Computed values

r2SCAN gives spinel ZnIn$_{2}$O$_{4}$ (Fd$\bar{3}$m) a shear modulus of 64 GPa and a Young's modulus of 170 GPa.
Measurements on Zr3Al (Pm-3m) find a Young's modulus of 135 GPa (L1_2). r2SCAN predicts that L12 Zr$_{3}$Al has a shear modulus of 59 GPa and a Young's modulus of 149 GPa.
r2SCAN gives intermetallic NdCu2Al5 (#71) a shear modulus of 67 GPa and a Young's modulus of 164 GPa.
r2SCAN gives Ca$_{3}$WO$_{6}$ (P2$_{1}$/c) a shear modulus of 70 GPa and a Young's modulus of 177 GPa.
r2SCAN gives MgCd$_{2}$ZnTe$_{4}$ (I$\bar{4}$) a shear modulus of 16 GPa and a Young's modulus of 43 GPa.
r2SCAN gives Zn$_{2}$Sn$_{2}$AsP$_{3}$ (C2) a shear modulus of 42 GPa and a Young's modulus of 104 GPa.
r2SCAN gives ZrRuGe (Ima2) a shear modulus of 100 GPa and a Young's modulus of 257 GPa.
r²SCAN+rVV10 predicts that SrIn$_{2}$P$_{2}$ (P6$_{3}$/mmc) has a shear modulus of 38 GPa and a Young's modulus of 94 GPa.